Simulation summary

At the PBE0-D3(BJ) level, the gas-phase reaction Ge(NMe2)4 + H2S → Ge(NMe2)3(SH) + HNMe2 (remark: not checked against measurements) shows a reaction enthalpy ΔHr at T = 298 K of -40.3 kJ/mol and a ΔS of reaction at T = 298 K and p = 1 bar of 46 J/(mol K).

At the r2SCAN ΔSCF on r2SCAN+rVV10 geometries level, a Cl atom (bonded to Al, and to Hf of the surface) of intact adsorbed AlCl3 on HfO2 (amorphous, 6.7 surface OH per nm²) (coverage 0.84 per nm²) (remark: its lab check passed, but had no case like this; one small patch, and a learned potential made the glass; a bond of the surface opens) shows a Cl 2p3/2 binding energy (referenced to the vacuum level of the adsorbate-free surface, calibrated to one measured line) of 203.77 eV.

According to PBEsol on rescaled r2SCAN geometries, interstitial I in TiN (Fm-3m) (I takes a site of N and pushes that atom out, under 1 bar of I2, if no compound forms) (remark: not checked against measurements; the small cell strains the interstitial, raising its energy) has a log10 of the equilibrium concentration of dissolved I in atoms per host atom at 100 °C of -197.3, a log10 of the equilibrium concentration of dissolved I in atoms per host atom at 400 °C of -111.4 and a log10 of the equilibrium concentration of dissolved I in atoms per host atom at 800 °C of -71.6.

At the r2SCAN level, a Zn atom (bonded to 4 O; 3.99 Å from the defect) at interstitial H (charge -1; as a hydroxyl; nearest metals Ga at 2.4 Å, Zn at 2.6 Å, In at 2.8 Å, In at 2.9 Å and Ga at 3.2 Å) in amorphous In-Ga-Zn oxide (In:Ga:Zn = 1:4:1) (remark: not checked against measurements; a learned potential made the glass; metals trap two of the electrons, and in HSE06 such forms are almost never as stable as charge +1; without the cell's charged background, about 0.2 eV higher per unit of positive charge; with the core hole its sign may differ) shows an initial-state contribution to the Zn 1s binding energy shift from the average over Zn atoms in the defect-free film of 0.30 eV and a defect-induced initial-state shift in the Zn 1s binding energy of the same atom of -0.07 eV.

At the r2SCAN-D4/SMD//B3LYP-D4 with no outer waters level, the aqueous conversion of [Sn(C2H4NO2)(H2O)2]⁺ (distorted seesaw, singlet, ligand bound by 1 amine N and 1 carboxyl O) to [Sn(C2H5NO2)(OH)(H2O)]⁺ (trigonal pyramidal, singlet, ligand bound by 1 carboxyl O, protonated at amine N) (balanced by liquid water; ligand, in any protonation state: glycinate) (remark: not checked against measurements) shows a standard Gibbs free energy change at 25 °C of -6.0 kJ/mol.

According to rev-vdW-DF2, the reaction Rh(hfac)(CO)2* + O* → Rh(CF3C(O)CC(CF3)O)(CO)2* + OH* on Rh(211) (hfac: hexafluoroacetylacetonate) (remark: this method missed its lab check) has a transition-state energy relative to the separately adsorbed reactants of 1.99 eV.

According to r2SCAN + Boltzmann transport with a constant mean free path, Li2AgSn (Fm-3m, #225) (r2SCAN structure) (remark: this method missed its lab check; the lattice has imaginary phonons at 295 K in one or more functionals) has an ordinary Hall coefficient for ωcτ ≪ 1 at 295 K (RH < 0 for electrons) of 0.691 ×10⁻¹⁰ m³/C.

At the LAK on r2SCAN geometries level, hexagonal ZnO (P63mc) with Ga substituting for 2.78% of the Zn atoms (1.2×10²¹ cm⁻³) (periodic array of neutral dopants, at the undoped r2SCAN lattice, no spin-orbit coupling) (remark: the same calculation in HSE06 missed its lab check) shows a Burstein–Moss shift of the undoped host at the same electron concentration in the rigid-band approximation of 1.319 eV, a m*_opt (undoped host, rigid bands, same electron concentration) of 0.469 m0 and a bare plasma energy for the same number of electrons in the rigid bands of the undoped host of 1.86 eV.

According to HSE06 on r2SCAN geometries, an O atom (bonded to 3 In and 1 Ga at 1.89 to 2.31 Å) in amorphous indium gallium zinc oxide with an atomic ratio of In:Ga:Zn = 10:1:1 (defect-free, quenched sample 3) (remark: such values missed their lab check; a learned potential made the glass; the sign means little, as η is near 1) has a C_Q (e²qQ/h) of ¹⁷O of 2.22 MHz.

According to optB86b-vdW, an AbA-BcB-stacked bilayer of Janus MoSSe (Se-Mo-S, bottom to top) on WSe2 (sites lettered from the bottom, anions in capitals, strained to a common lattice) (remark: not checked against measurements; sensitive to the choice of valence shells) has a d_int (distance between the layers' facing atomic planes) of 3.208 angstrom.

At the HISS level, a Si dangling bond (backed by three O) with B in place of the Si near the interface of SiO2 on Si(110) (4.3 Å into the amorphous SiO2 from interface 2) (remark: one site in one model; not checked against measurements) shows a passivation reaction energy (negative if exothermic) exchanging atoms with α-rhombohedral B and Si (Fermi level at mid-gap of Si) of -1.36 eV.

According to r2SCAN+rVV10, the reaction SiMe2(tBu)(NMe2) → C8H20NSi* + H* (by C-H scission; SiMe2(tBu)(NMe2) = (tert-butyl)(dimethylamino)dimethylsilane) on clean (0001) surface of ruthenium (1.01 nm² cell) has a Bader charge on the reacting Ru atom in the transition state of 0.06 e, a Bader charge on the reacting C atom in the transition state of -0.95 e and a Bader charge on the reacting H atom in the transition state of -0.01 e.

According to HSE06 on r2SCAN geometries, 1.56 at.% P-substituted Ge (Fd-3m, impurity density 6.8×10²⁰ cm⁻³) (periodic array of neutral dopants, at the undoped r2SCAN lattice, no spin-orbit coupling, conduction band edge taken at L) (remark: not checked against measurements) has an energy shift on doping of the lowest component of the split conduction band minimum of -0.368 eV, a spectral weight of the lowest level of the split conduction band edge of 14 %, an energy of the second-lowest split conduction-band-edge level in the doped crystal relative to the undoped edge of -0.074 eV and a spectral weight of the second-lowest level of the split conduction band edge of 83 %.

At the DLPNO-CCSD(T)/CBS//B3LYP-D4 plus ωB97M-V/SMD solvation level, the aqueous cleavage of the Si-C bond of SiF3-CH3 (a cluster model of a low-k organosilicate) by HF2⁻ (4 further explicit waters, etchant at 1 mol/L, associative path) (remark: this method missed its lab check; the change with temperature is unreliable) shows a log10 of the per-bond transition state theory rate in s⁻¹ at 80 °C in 1 M etchant of -6.6.

According to HSE06 (relaxed in HSE06), substitutional N at the O site in a-InGaZnO with In:Ga:Zn = 3:1:2 (at an O site originally bonded to In at 2.10 Å, In at 2.18 Å, In at 2.21 Å, In at 2.27 Å) (remark: a learned potential made the glass; not checked against measurements, and a related check on crystals missed; the RPA puts such levels lower in energy; one site in one model; includes a lasting rearrangement of the glass) has a (−1/+1) level's depth below the conduction band minimum of 0.65 eV.

At the r2SCAN+rVV10 level, one Ru atom on a free-standing octahedral (1T) PtS2 monolayer missing one S atom from its upper face (where it lands from below) (remark: this method missed its lab check) shows an out-of-plane position relative to the sheet center plane of -2.40 angstrom.

At the ωB97M-V//ωB97X-D3(BJ) level, gaseous ZnCl2(PMe3) (name: dichloro(trimethylphosphine)zinc) shows a Cl 3p contribution to the hole orbital after ionisation without geometry relaxation of 47 %, a P 3p contribution to the hole orbital after ionisation without geometry relaxation of 30 %, a P 3s contribution to the hole orbital after ionisation without geometry relaxation of 6 %, a Zn 3d contribution to the hole orbital after ionisation without geometry relaxation of 5 %, a C 2p contribution to the hole orbital after ionisation without geometry relaxation of 5 % and a H 1s contribution to the hole orbital after ionisation without geometry relaxation of 5 %.

At the r2SCAN level, a substitutional Sn impurity at the In site neighboring interstitial O in bixbyite indium oxide (Ia-3, #206) (charge +1, on the In site with 6 O at 2.13 to 2.23 Å, atom: O with 1 O at 1.49 Å, 1 Sn at 2.02 Å and 1 In at 2.22 Å, part of the defect) shows a ground-state Bader charge of O of -0.71 e and a defect-induced change in the Bader charge on oxygen of 0.58 e.

According to r2SCAN+rVV10//rev-vdW-DF2, the elementary step SiCl(ads) + H(ads) → HCl(ads) + Si(ads) on Co(0001) (remark: not checked against measurements) has a reaction energy at infinite separation of the adsorbed species of 1.91 eV.

At the r2SCAN+rVV10 on rescaled r2SCAN geometries level, one Cl atom captured by the Ni monovacancy in NiAl (nickel monoaluminide) (Pm-3m, #221) (Cl next to 8 Al and 6 Ni) (remark: not checked against measurements; the small cell strains the interstitial, raising its energy) shows an interstitial Cl–vacancy binding energy without zero-point correction (positive = attractive) of 3.19 eV and a Cl–vacancy binding energy (relative to interstitial Cl, positive for attraction, with r2SCAN ZPE correction) of 3.23 eV.

At the optB86b-vdW on r2SCAN geometries level, Al migration by the vacancy mechanism in ZrB2 (P6/mmm) (on Zr's site, paired with a vacancy of Zr) (remark: not checked against measurements; may not be converged with the cell's size) shows an Eb(solute–vacancy), with Eb > 0 for attraction of 0.04 eV.

According to LC-ωPBE-D3(BJ)/SMD//B3LYP-D4, the aqueous-phase hydrolysis of the Si-N linkage by H3O⁺ in the Si(NH2)3-N(CH3)SiH3 cluster representing SiCN (3 further explicit waters, etchant at 1 mol/L, associative path) (remark: this method missed its lab check) has a Gibbs energy of the seventh transition state relative to the separated reactants (Si-N breaks, 25 °C) of -56.1 kJ/mol and a ΔG of the product complex vs. separated reactants (25 °C) of -144.5 kJ/mol.

At the r2SCAN-D4//ωB97X-D3(BJ) level, dissociative electron attachment to gas-phase SiFClBr2 yielding SiFBr2⁻ + Cl (remark: not checked against measurements) shows a thermodynamic threshold (T = 0 K) of 1.80 eV.

At the rev-vdW-DF2 level, BHF2 adsorbed on the Mo(110) surface (remark: this method missed its lab check on binding energies) shows a G_ads (harmonic), 10 Pa, 200 °C of 0.06 eV, a G_ads (harmonic), 10 Pa, 300 °C of 0.32 eV and a G_ads (harmonic), 10 Pa, 400 °C of 0.57 eV.